{"compound": "bare Pt(111)", "system": "one impact of a neutral 14.3 eV Xe atom, incident at 45° from the normal, on a line that passes 1.37 Å from Pt at the top and 0.74 Å from Pt at the top, slab at 0 K, depths below the host's highest atom, negative above it", "method": "r2SCAN molecular dynamics", "remark": "one trajectory, not a mean", "change in potential energy ΔU at t = 1.3 fs [eV]": -0.06, "change in potential energy ΔU at t = 16.5 fs [eV]": -0.10, "change in potential energy ΔU at t = 30.6 fs [eV]": -0.11, "change in potential energy ΔU at t = 44.8 fs [eV]": -0.01, "change in potential energy ΔU at t = 59 fs [eV]": 0.37, "change in potential energy ΔU at t = 73.7 fs [eV]": 2.73}
{"compound": "initially bare Cu(111), after adding 9.1 Cl per nm²", "system": "one impact of a neutral 50 eV Ar atom, incident along the normal, aimed at a point 0.1 Å from the middle of the widest gap between the top atoms, on a line that passes 0.09 Å from Cu 0.5 Å below the top and 1.39 Å from Cu 2.5 Å below the top, slab at 0 K, depths below the host's highest atom, negative above it", "method": "r2SCAN molecular dynamics", "remark": "the pseudopotentials make the closest collision's repulsion too high; one trajectory, not a mean", "change in potential energy ΔU at t = 0.8 fs [eV]": -0.06, "change in potential energy ΔU at t = 5 fs [eV]": -0.03, "change in potential energy ΔU at t = 9.2 fs [eV]": 0.17, "change in potential energy ΔU at t = 13.4 fs [eV]": 1.18, "change in potential energy ΔU at t = 17.8 fs [eV]": 13.80, "change in potential energy ΔU at t = 20.9 fs [eV]": 32.27}
{"compound": "monoclinic-phase HfO2(-111) without adsorbates", "system": "one impact of a neutral 75 eV Ar atom, incident along the normal, aimed at a point 0.1 Å from the highest Hf atom, on a line that passes 1.69 Å from O at the top and 0.10 Å from Hf 0.9 Å below the top, slab at 0 K, depths below the host's highest atom, negative above it", "method": "r2SCAN molecular dynamics", "remark": "the pseudopotentials make the closest collision's repulsion too high; one trajectory, not a mean", "change in potential energy ΔU at t = 20.8 fs [eV]": 48.07, "change in potential energy ΔU at t = 27.3 fs [eV]": 4.75, "change in potential energy ΔU at t = 32.6 fs [eV]": 6.39, "change in potential energy ΔU at t = 37.8 fs [eV]": 8.51, "change in potential energy ΔU at t = 43 fs [eV]": 10.64, "change in potential energy ΔU at t = 84.2 fs [eV]": 25.45}
{"compound": "initially bare W(110), then modified (added Cl: 4.7 per nm²)", "system": "recoil ejection of WCl from the surface, kick along the outward normal to the group WCl as a whole with ligands that it shared with its neighbours, which has 10 W-W, 1 W-Cl and 2 Cl-W bonds to the surface and whose W lies 1.83 Å below the highest atom, 0.85 nm² cell at 0 K, one trajectory after a recoil of 13.84 eV", "method": "r2SCAN molecular dynamics", "change in potential energy ΔU at t = 158.89 fs [eV]": 10.38, "change in potential energy ΔU at t = 201.78 fs [eV]": 10.90, "change in potential energy ΔU at t = 255.19 fs [eV]": 10.79}
{"compound": "C(0001) (graphite)", "system": "one impact of a neutral 5 eV Ar atom, approach at 60° from perpendicular, extrapolated incoming path passing two first-layer C atoms at 1.38 and 1.31 Å, target temperature 0 K, depth increasing inward from the highest host atom", "method": "r2SCAN molecular dynamics", "remark": "the total energy wasn't well conserved; one trajectory, not a mean", "change in potential energy ΔU at t = 88.4 fs [eV]": 0.88, "change in potential energy ΔU at t = 119.6 fs [eV]": 0.64, "change in potential energy ΔU at t = 135.2 fs [eV]": 0.68, "change in potential energy ΔU at t = 150.7 fs [eV]": 0.59, "change in potential energy ΔU at t = 181.9 fs [eV]": 0.24, "change in potential energy ΔU at t = 223.5 fs [eV]": 0.13}
{"compound": "chlorine-terminated Si0.5Ge0.5 (100) in the 2×1 reconstruction with singly capped dimer atoms", "system": "one impact of a neutral 25 eV Ar atom, normally incident, aimed 1.58 Å from Cl at height 1.9 Å and 1.82 Å from Si at depth 2.5 Å, substrate temperature 0 K, depths relative to the highest substrate atom, negative above it", "method": "r2SCAN molecular dynamics", "remark": "the total energy wasn't well conserved; one trajectory, not a mean", "change in potential energy ΔU at t = 33.3 fs [eV]": 6.38, "change in potential energy ΔU at t = 41.2 fs [eV]": 3.81, "change in potential energy ΔU at t = 85.5 fs [eV]": 14.30, "change in potential energy ΔU at t = 190.2 fs [eV]": 14.44, "change in potential energy ΔU at t = 271.2 fs [eV]": 10.57, "change in potential energy ΔU at t = 352.2 fs [eV]": 11.52}
{"compound": "Si(111) with one chemisorbed hydrogen atom on every atop site", "system": "recoil ejection of Si from the surface, kick along the outward normal to the Si atom, which has 4 Si-Si bonds to the surface and lies 2.26 Å below the highest atom, 1.15 nm² cell at 0 K, one trajectory after a recoil of 13.28 eV", "method": "r2SCAN molecular dynamics", "change in potential energy ΔU at t = 49.03 fs [eV]": 8.40, "change in potential energy ΔU at t = 60.52 fs [eV]": 9.80, "change in potential energy ΔU at t = 75.92 fs [eV]": 10.86, "change in potential energy ΔU at t = 93.03 fs [eV]": 11.45, "change in potential energy ΔU at t = 115.03 fs [eV]": 11.57}
{"compound": "1L-MoS2", "system": "one impact of a neutral 25 eV Ar atom, incident along the normal, on a line that passes 0.98 Å from S at the top and 1.12 Å from Mo 1.6 Å below the top, slab at 0 K, depths below the host's highest atom, negative above it", "method": "r2SCAN molecular dynamics", "remark": "one trajectory, not a mean", "change in potential energy ΔU at t = 72 fs [eV]": 15.84, "change in potential energy ΔU at t = 92.3 fs [eV]": 18.10, "change in potential energy ΔU at t = 109.3 fs [eV]": 16.46, "change in potential energy ΔU at t = 140 fs [eV]": 11.73, "change in potential energy ΔU at t = 155.1 fs [eV]": 9.57, "change in potential energy ΔU at t = 196 fs [eV]": 12.23}
{"compound": "α-cristobalite SiO2(101) with 4.9 Si-CH3 per nm²", "system": "recoil ejection of O from the surface, kick along the outward normal to the O atom, which has 2 O-Si bonds to the surface and lies 2.45 Å below the highest atom, 1.63 nm² cell at 0 K, one trajectory after a recoil of 11.92 eV", "method": "r2SCAN molecular dynamics", "change in potential energy ΔU at t = 78.77 fs [eV]": 9.91, "change in potential energy ΔU at t = 102.56 fs [eV]": 9.33, "change in potential energy ΔU at t = 127.67 fs [eV]": 9.60, "change in potential energy ΔU at t = 151.67 fs [eV]": 10.14}
{"compound": "rearranged form of amorphous Si3N4 with F and NH", "system": "one impact of a neutral 25 eV Ar atom, incident along the normal, aimed at a point 0.1 Å from the middle of the widest gap between the top atoms, on a line that passes 0.24 Å from H 1.7 Å below the top and 0.37 Å from N 2.5 Å below the top, slab at 0 K, depths below the host's highest atom, negative above it", "method": "r2SCAN molecular dynamics", "remark": "the total energy wasn't well conserved; one trajectory, not a mean; a learned potential made the glass", "change in potential energy ΔU at t = 264.9 fs [eV]": 5.05}
{"compound": "clean GaP(110)", "system": "recoil ejection of P from the surface, P atom 0.01 Å below the topmost atom, with 3 P-Ga bonds to the surface, 8.15 eV recoil along the outward surface normal, 1.25 nm² cell, 0 K, single trajectory", "method": "r2SCAN molecular dynamics", "change in potential energy ΔU at t = 88.89 fs [eV]": 6.27}
{"compound": "initially clean Ru(0001) with 1.3 Cl atoms added per nm²", "system": "recoil ejection of Cl from the surface, 4.048 eV Cl recoil perpendicular to and away from the surface, outermost site, 3 Cl–Ru surface bonds, cell area 0.76 nm², 0 K, one run", "method": "r2SCAN molecular dynamics", "change in potential energy ΔU at t = 12.99 fs [eV]": 0.77, "change in potential energy ΔU at t = 24.35 fs [eV]": 1.63, "change in potential energy ΔU at t = 40.87 fs [eV]": 2.49, "change in potential energy ΔU at t = 62 fs [eV]": 3.07, "change in potential energy ΔU at t = 83.69 fs [eV]": 3.33}
{"compound": "adsorbate-free Al(111)", "system": "recoil ejection of Al from the surface, kick 25° from the outward normal at a random open azimuth to the Al atom, which has 9 Al-Al bonds to the surface and is outermost, 0.83 nm² cell at 0 K, one trajectory after a recoil of 5.38 eV", "method": "r2SCAN molecular dynamics", "change in potential energy ΔU at t = 10.12 fs [eV]": 0.39, "change in potential energy ΔU at t = 19.36 fs [eV]": 0.87, "change in potential energy ΔU at t = 29.1 fs [eV]": 1.27, "change in potential energy ΔU at t = 39.37 fs [eV]": 1.72, "change in potential energy ΔU at t = 50.34 fs [eV]": 2.22, "change in potential energy ΔU at t = 62.27 fs [eV]": 2.73}
{"compound": "initially bare TiN(100), then modified (N replaced by O: 1.4 per nm²)", "system": "recoil ejection of TiO from the surface, kick along the outward normal to the group TiO as a whole with ligands that it shared with its neighbours, which has 4 Ti-N and 4 O-Ti bonds to the surface and whose Ti lies 0.20 Å below the highest atom, 0.71 nm² cell at 0 K, one trajectory after a recoil of 11.17 eV", "method": "r2SCAN molecular dynamics", "change in potential energy ΔU at t = 9.22 fs [eV]": 1.31, "change in potential energy ΔU at t = 19.4 fs [eV]": 3.06, "change in potential energy ΔU at t = 30.78 fs [eV]": 5.07, "change in potential energy ΔU at t = 44.48 fs [eV]": 6.49, "change in potential energy ΔU at t = 60.38 fs [eV]": 7.82, "change in potential energy ΔU at t = 82.83 fs [eV]": 8.75}